Computed values

At the DFT (PBE) level, CrPrV3 [Pbcm, orthorhombic] shows a volume of 18.4 Å³ per atom. At the DFT (PBEsol) level, SnPb3S4 [Cmmm] shows a volume of 25.2 Å³ per atom. According to DFT (PBEsol), Al3C4Ta3 [P-3m1, trigonal] (under 5 GPa) has a volume of 12.2 Å³ per atom. According to PET-MAD-S 1.6 (machine-learned potential), LiZn4PBi2 [P4/mmm] (at 3 GPa) has a volume of 25.1 Å³ per atom.